IrPt11Ag4 [Amm2], dopants close together
functional: r2SCAN
shortest Ir–Ir distance: 2.674 Å